Computed values

intermetallic Sr3CaAu2Zn6 (Pm, monoclinic) by r2SCAN => average distance between Ca and its 16 nearest neighbours 3.410 Å, average distance between Sr and its 16 nearest neighbours 3.474 Å